DFT results

Compound, Case, Theory, Length of the new niobium–oxygen bond in the reaction product [Å]
(101) surface of α-cristobalite SiO2 with 4.9 Q³ silanols per nm², "reaction O-H* + Nb(NtBu)(NEt2)3 → O-Nb(NtBu)(NEt2)2* + HNEt2 (first ligand exchange), simulation box cross-sectional area: 1.63 nm2", r²SCAN+rVV10, 1.98